Simulation summary

We ran r2SCAN+rVV10 on Bi3Sb2 in Cm and found that its n(Bi 6s) per atom summed over filled states is 1.9, its occupied Bi 6s band center relative to the Fermi level is -11.04 eV, its n(Bi 6p) per atom summed over filled states is 3.0, its occupied Bi 6p band center relative to the Fermi level is -3.01 eV, its n(Sb 5s) per atom summed over filled states is 1.8 and its occupied Sb 5s band center relative to the Fermi level is -9.14 eV.

We ran r²SCAN on CsPuSF2 in Cmcm and found that its n(S 3p) per atom summed over filled states is 4.6, its occupied S 3p band center relative to the Fermi level is -3.30 eV, its n(F 2p) per atom summed over filled states is 5.6 and its occupied F 2p band center relative to the Fermi level is -5.61 eV.

We ran r²SCAN on BaCa2O8Os in P-1, no. 2 and found that its dNN(O–O) is 1.50 Å, its closest Os–O contact distance is 1.83 Å, its closest Ca–O contact distance is 2.25 Å and its closest Ba–O contact distance is 2.83 Å.

We ran r²SCAN on Au2Sr3Zn in Pnma, no. 62 and found that its n(Au 5d) per atom summed over filled states is 9.9, its occupied Au 5d band center relative to the Fermi level is -4.75 eV, its n(Zn 3d) per atom summed over filled states is 10 and its occupied Zn 3d band center relative to the Fermi level is -7.68 eV.

We ran r2SCAN+rVV10 on H3S2Tl in P-1, no. 2 and found that its occupied S 3p band centre relative to the VBM is -2.84 eV.

We ran r²SCAN on BaAlSi in P-6m2 and found that its average Bader volume per Ba atom is 29.4 Å3, its average Bader volume per Al atom is 15.8 Å3 and its average Bader volume per Si atom is 38.6 Å3.

We ran r2SCAN+rVV10 on C16H24N6O22 in P-1, no. 2 and found that its n(C 2p) per atom summed over filled states is 2.0, its occupied C 2p band centre relative to the VBM is -5.60 eV, its n(H 1s) per atom summed over filled states is 0.4, its occupied H 1s band centre relative to the VBM is -7.29 eV, its n(O 2p) per atom summed over filled states is 4.7 and its occupied O 2p band centre relative to the VBM is -3.50 eV.

When F6NiSi in R-3, no. 148 is calculated with r2SCAN+U, the incompressibility is 44 GPa.

We ran r²SCAN on AuGe4Pd3Y2 in P-4m2, no. 115 and found that its EFG tensor eigenvalue Vzz for Y is 2.59 ×10²¹ V/m² and its EFG asymmetry parameter η at the Y site is 0.21.

We ran r2SCAN+U shifted to the HSE06 gap on RaCr(PO4)2 in C2/m and found that its calculated absorption edge offset above Eg is 0.10 eV, its photon energy hν at the 10 per micron onset of direct absorption is 1.96 eV, its linear absorption coefficient (direct transitions, 589 nm) is 8.3 per μm and its ideal solar cell efficiency η (thickness L = 0.5 μm, direct absorption) is 23.2 %.

When Ba3Bi3In in P6_3/m, no. 176 is calculated with r2SCAN+rVV10, the EFG tensor eigenvalue Vzz for Ba is 6.39 ×10²¹ V/m², the EFG asymmetry parameter η at the Ba site is 0.84, the absolute value of eQV_zz/h at the barium nucleus is 36.5 MHz, the highest-frequency Ba NQR line is 20.3 MHz, the EFG tensor eigenvalue Vzz for In is 25.3 ×10²¹ V/m² and the EFG asymmetry parameter η at the In site is 0.00.

When PdSb2Th6 in P-62m, no. 189 is calculated with r2SCAN+rVV10, the N(EF) is 0.95 per eV per atom.

We ran r2SCAN+rVV10 on C6H15Cl3N3Sc in P2_1/m, no. 11 and found that its n(C 2p) per atom summed over filled states is 3.0, its occupied C 2p band centre relative to the VBM is -4.77 eV, its n(Cl 3p) per atom summed over filled states is 5.6 and its occupied Cl 3p band centre relative to the VBM is -1.16 eV.

We ran r²SCAN on Ba2Pd5Si4 in Fmmm, no. 69 and found that its interband imaginary permittivity ε″ at 3 eV is 6.2 and its interband imaginary permittivity ε″ at 5 eV is 6.4.

We ran r²SCAN on Ca2MgCu4 in I4/mcm and found that its free-carrier plasma energy without interband screening is 4.55 eV, its lowest bare plasma energy over all polarisations is 3.52 eV, its lowest bulk plasmon energy is 10.38 eV, its Q_LSP (−ε′/ε″) at 633 nm is 0.88, its total solar absorptance of an opaque surface is 29 % and its fraction of daylight transmitted by a 10-nm-thick film is 41 %.

We ran r²SCAN on AuPdPtZn in P4mm, no. 99 and found that its interband imaginary permittivity ε″ at 0.5 eV is 27, its interband imaginary permittivity ε″ at 0.75 eV is 17, its interband imaginary permittivity ε″ at 1 eV is 15, its interband imaginary permittivity ε″ at 1.25 eV is 16, its interband imaginary permittivity ε″ at 1.5 eV is 20 and its interband imaginary permittivity ε″ at 2 eV is 19.

We ran r²SCAN on MoNi6Zn in Pmm2, no. 25 and found that its dNN(Ni–Ni) is 2.48 Å, its closest Ni–Zn contact distance is 2.51 Å and its closest Mo–Ni contact distance is 2.52 Å.

We ran r2SCAN+rVV10 shifted to the HSE06 gap on C9H10O4 in P-1, no. 2 and found that its long-wavelength index of refraction is 1.77, its optical permittivity ε_opt is 3.14, its real part of the complex refractive index at 589 nm is 1.83, its long-wavelength refractive-index anisotropy is 0.466, its birefringence value (Δn) at λ = 589 nm is 0.547 and its Abbe value is 18.

We ran r²SCAN on S3Y6Zn2 in C2/m, no. 12 and found that its C11 is 126 GPa, its C12 is 36.1 GPa, its C13 is 48.0 GPa, its C22 is 121 GPa, its C23 is 49.2 GPa and its C33 is 91.5 GPa.

When Ga2Zr3 in P4/mbm, no. 127 is calculated with r²SCAN, the ⟨ε2^inter⟩ (800–2500 nm) is 44.

When Ti2MoSn in P4/mmm is calculated with r²SCAN, the calculated Eg (with SOC) is 0.00 eV.

When AlBr4Hg2Tl in P1, no. 1 is calculated with r2SCAN+rVV10, the mean atomic volume is 32.1 A^3/atom.

We ran HSE on F5MgTl in C2/c, no. 15 and found that its calculated minimum direct band gap is 5.26 eV, its calculated Eg (with SOC) is 5.23 eV and its calculated minimum direct band gap with spin-orbit coupling is 5.25 eV.

We ran r²SCAN on LaPPd5 in P4/mmm, no. 123 and found that its ⟨ε2^inter⟩ (800–2500 nm) is 23.